Calculated properties

Within band alignment in G0W0 (on r2SCAN's bands), 3C-SiC(1 1 0) (space group F-43m) is found to have an ionisation energy by G0W0 at the most stable face of 7.08 eV and an electron affinity by G0W0 of 4.51 eV. Experiment gives SiC (3C, F-43m) an electron affinity of 3.8 eV. Experiment gives SiC (cubic, F-43m) an ionisation energy of 7 eV (photoemission threshold).
Within band alignment in G0W0 (on r2SCAN's bands), Li₂(NH₃)Te(0 0 1) (space group P2₁/c) is found to have an ionisation energy by G0W0 at the most stable face of 3.73 eV and an electron affinity by G0W0 of -0.80 eV.
In₂SeS₂(0001) (space group P-3m1) was studied in band alignment in G0W0 (on r2SCAN's bands) (remark: about 1.7 eV more on a face of like energy), where its ionisation energy by G0W0 at the most stable face equals 6.32 eV and its electron affinity by G0W0 equals 4.36 eV.
Within band alignment in G0W0 (on r2SCAN's bands), Ra₂VO₂N₂H(0 0 1) (space group Pnma) is found to have an ionisation energy by G0W0 at the most stable face of 4.66 eV and an electron affinity by G0W0 of -0.29 eV.
Within band alignment in G0W0 (on r2SCAN's bands), Mg₂CdO₃(10-12) (space group P-3m1) is found to have an ionisation energy by G0W0 at the most stable face of 6.55 eV and an electron affinity by G0W0 of 2.12 eV.
BaP₂N₄(10-12) (space group P6₃22) was studied in band alignment in G0W0 (on r2SCAN's bands) (remark: about 0.3 eV less on a face of like energy; a learned potential puts a cut that couldn't be used 0.35 J/m² lower), where its ionisation energy by G0W0 at the most stable face equals 6.22 eV and its electron affinity by G0W0 equals 1.58 eV.
Within band alignment in G0W0 (on r2SCAN's bands), the (11-20) surface of Al4B6O15 (space group R3) (remark: from the mean of two faces 0.8 eV apart; a learned potential puts a cut that couldn't be used 0.29 J/m² lower) is found to have an ionisation energy by G0W0 at the most stable face of 10.60 eV and an electron affinity by G0W0 at the most stable face of 1.18 eV.
The (0001) surface of Y3O3(OH)Se (space group R-3m) was studied in band alignment in G0W0 (on r2SCAN's bands), where its ionisation energy by G0W0 at the most stable face equals 3.43 eV and its electron affinity by G0W0 equals -0.50 eV.
Within G₀W₀@r2SCAN, with the vacuum from r2SCAN, Sc₃AlO₆(21-34) (space group R-3) is found to have an ionisation energy by G0W0 at the most stable face of 7.57 eV and an electron affinity by G0W0 at the most stable face of 0.31 eV.
Within band alignment in G0W0 (on r2SCAN's bands), LiCoC₄O₄(1 1 0) (space group P-43m) is found to have an ionisation energy by G0W0 at the most stable face of 7.76 eV and an electron affinity by G0W0 of 1.05 eV.
CsBa₃(CN₂)(N₃)F₄(0 0 1) (space group Cmme) was studied in band alignment in G0W0 (on r2SCAN's bands), where its ionisation energy by G0W0 at the most stable face equals 3.39 eV and its electron affinity by G0W0 equals -2.23 eV.
RbTaNb₂O₈(0 1 0) (space group Cmcm) was studied in band alignment in G0W0 (on r2SCAN's bands), where its ionisation energy by G0W0 at the most stable face equals 6.36 eV and its electron affinity by G0W0 equals 1.66 eV.
Within band alignment in G0W0 (on r2SCAN's bands), TbPO₄(0 1 1) (space group P2₁/c) (remark: 4f levels left out) is found to have an ionisation energy by G0W0 at the most stable face of 9.48 eV and an electron affinity by G0W0 at the most stable face of 0.20 eV.
The (010) surface of CsMgScSe3 (space group Cmcm) was studied in band alignment in G0W0 (on r2SCAN's bands), where its ionisation energy by G0W0 at the most stable face equals 4.21 eV and its electron affinity by G0W0 equals 0.65 eV.
Within band alignment in G0W0 (on r2SCAN's bands), GeSiS₃(0 0 1) (space group P1) is found to have an ionisation energy by G0W0 at the most stable face of 5.92 eV and an electron affinity by G0W0 of 2.96 eV.
The (0 0 1) surface plane of Y₂O₂(CO₃) (space group C2/c) was studied in band alignment in G0W0 (on r2SCAN's bands), where its ionisation energy by G0W0 at the most stable face equals 7.94 eV and its electron affinity by G0W0 at the most stable face equals 0.88 eV.